DFT results

formula & space group & theory & polycrystalline shear modulus in the Voigt-Reuss-Hill approximation [GPa] & VRH-averaged elastic modulus E [GPa] & C11 [GPa] & C12 [GPa] & C13 [GPa] & C33 [GPa] \\
\hline
Mg$_4$ZnO$_5$ & I4/m, no. 87 & PET-MAD-S 1.6 (machine-learned potential) & 121.5 & 291.8 & 303.0 & 81.49 & 99.12 & 297.3 \\